According to HSE06+D3(BJ), an antimony substitutional on selenium (SbSe) (next to 3 Zr) in PtZrSe₂Te₂ (P3m1) (1 in 8) has a substitution energy of 1.84 eV. According to PBEsol, Au₂Mg₂Ca (P2/m) has a DOS within ~0.4 eV of E_F of 0.456 states/eV per atom. According to LDA, Hf4InC2Sb (P-6m2) has a DOS within ~0.2 eV of E_F of 0.341 states/eV per atom. At the LDA level, a gallium substitutional on copper (GaCu) in Cu₂SiS₃ (Cmc2₁) (1 in 12) (remark: doubtful: it includes the strain energy of another functional's geometry) shows a substitution energy of 1.47 eV. According to BEEF-vdW, a (100)-oriented surface of ordered Sn₀.₂₅Ge₀.₇₅ (C2) (16.7 Å film, hydrogen-capped) has a calculated band gap of 0.33 eV. At the LDA level, a (110)-oriented surface of InFe₂Nb (Fm3̄m) (8.6 Å film) shows a net magnetization of 0.47 μB/atom. At the r²SCAN+D3(BJ) level, GaAlInSe₃ (Cm) shows a harmonic average of the effective mass of holes over crystal directions of 1.896 mₑ and an energy of mixing ΔE_mix (reference states: InGa₂Se₃ and InAl₂Se₃, both in space group C2/m) of -4.654 meV per atom. At the PBEsol level, a germanium substitutional on indium (GeIn) in InMg₃ (P6₃/mmc) (1 in 12) (remark: doubtful) shows a substitution energy of 0.06 eV. According to HSE06, HgCd₃SeTe₃ (Cm) has an E_f of -0.53 eV atom⁻¹. At the LDA level, Ca2Pd6Sb (C2/m) shows a DOS within ~0.2 eV of E_F of 0.474 states/eV per atom. According to LAK, Ni₂PdPtSi₂Ge₂ (Pm) has a DOS within ~0.4 eV of E_F of 0.306 states/eV per atom. According to LDA, a neutral As vacancy (site 1 of 3) in Al6PAs5 (P-4m2) (48-atom cell, from the pure elements) (remark: doubtful: it includes the strain energy of another functional's geometry) has a formation energy E_f of 4.12 eV. At the BEEF-vdW level, TaHfSi (P4/mbm) shows a calculated band gap of 0.00 eV. At the PBEsol level, a thin film exposing the (010) face of Pt₂Ti (about 8 Å thick, with Ag for the outermost Pt) shows an E_vac − E_F of 4.26 eV. According to HSEsol, Cd₆SSe₅ (Cmmm) (remark: doubtful: the average over energy may be far from the value at the Fermi level itself, and can even change the other way) has a DOS within ~0.4 eV of E_F of 0.123 states/eV per atom. At the r2SCAN level, a (0001)-oriented surface of Ni₂Co (P3̄m1) (6.0 Å film) shows a DOS within ~0.2 eV of E_F of 0.881 states/eV per atom, a spin polarization P close to the Fermi level of -67.76 % and a maximum local spin moment of 1.906 μ_B.